We ran HISS on a C dangling bond (backed by three C, a C on a Si site of the top layer) with Sb in place of the C near the interface of SiO2 on the polar faces of 4H-SiC (model 4) (1.1 Å deep in 4H-SiC, interface 1, Si-face (0001) 4H-SiC/SiO₂) (remark: one site in one model; the same calculation in HSE06 missed its lab check) and found that its Fermi level above the 4H-SiC VBM at which charge states +1 and 0 have equal formation energy is 0.24 eV.

We ran HISS on interstitial C near the interface of Al2O3 on 4H-SiC(0001) (3.1 Å into the amorphous Al2O3 from interface 1, the Si face, (0001), of 4H-SiC against Al2O3, bonded to 1 Al + 2 O at charge +2, bonded to 4 Al at charge -4) (remark: one site in one model; its depth differs with its charge; the same calculation in HSE06 missed its lab check) and found that its Fermi level above the 4H-SiC VBM at which charge states +2 and 0 have equal formation energy is 1.35 eV.